Computed values

[DFT-PBE] wurtzite aluminium phosphide (P63mc, No. 186), (10-10) surface, 10.0 Å thick: EA = 3.85 eV